At the r²SCAN level, a (110) slab of rutile GeO2 (P42/mnm, no. 136) (15.6 Å slab) shows a surface formation energy of 1.2 J/m2.
According to PET-OMAD-S+D3(BJ) (machine-learned potential), the neutral point defect V(P) (5-fold site) in CuP2 (P21/c, no. 14) (P-rich limit, 24-atom supercell) has an E_form of 2.4 eV.
At the LAK level, a neutral Mg-on-Cd antisite in MgCdF4 (P4/mmm) (24-atom cell, from the pure elements) (remark: doubtful: it includes the strain energy of another functional's geometry) shows an E_form of -3.3 eV.
According to GGA-PBE, Mg3Zn2O5 (Immm, no. 71) has a volume of 10 Å³ per atom.
According to GGA-PBEsol, AuCuAl4 (Cmme, no. 67) has a length of lattice vector a of 5.156 Å, a length of lattice vector b of 8.558 Å and a unit-cell parameter c of 8.673 Å.
According to GGA-PBEsol, the neutral point defect Si(i) in CaF2-type NiSi2 (24-site supercell) has an average DOS within approximately ±0.4 eV of the Fermi level of 0.329 states/eV per atom.
According to PET-OMat-S+D3(BJ) (machine-learned potential), a sheet of YInSSe2 (R3m, no. 160) (2L) has a cleaving energy of 0.4 J/m2.
According to GGA-PBEsol, CsRbAgBiBr6 (P4mm, no. 99) (remark: doubtful) has an average DOS within approximately ±0.4 eV of the Fermi level of 0.103 states/eV per atom.
According to r²SCAN, a (001) slab of GaAlS3 (C2/m, no. 12) (20.3 Å slab) has an ionization potential (IP) of 6.8 eV.
At the LDA level, delta-TiH2 (Fm-3m) shows an average DOS within approximately ±0.4 eV of the Fermi level of 0.473 states/eV per atom.
According to GGA-PBE, Mn substituting for Ti (site 2 of 2) in Ti3TaSi8 (C222) (1 in 6) has a ΔE_sub of 1.3 eV.
According to PBE+D3(BJ), a sheet of Hf3S5Te (R3, no. 146) (1-layer-thick film) has a cleaving energy of 0.4 J/m2.